First-principles data

interstitial C near the interface of amorphous Al2O3 on amorphous InGaZn4O7, 3.5 Å into the amorphous InGaZn4O7 from interface 2, bonded to 3 O at charge +4, bonded to 1 In + 2 O at charge +2
functional: HISS
remark: one site in one model; one charge is only metastable; the glass itself may hold the carrier; includes a wider rearrangement of the stack; not converged with the cell's size; the same calculation in HSE06 missed its lab check
transition level above valence band of amorphous InGaZn4O7 (+4/+3): 3.66 eV

In on Hf's site near the interface of amorphous HfO2 on amorphous InGaZn4O7, 0.6 Å into the amorphous HfO2 from interface 2, at a site bonded to 7 O
functional: HSE06
remark: one site in one model; a metastable level; involves a charge at which the stack's own anions bond to each other; not converged with the cell's size; this method missed its lab check
transition level above valence band of amorphous InGaZn4O7 (+1/0): 2.00 eV
transition level below conduction band of amorphous InGaZn4O7 (+1/0): 0.47 eV
transition level above valence band of amorphous HfO2 (+1/0): 2.00 eV
transition level below conduction band of amorphous HfO2 (+1/0): 3.55 eV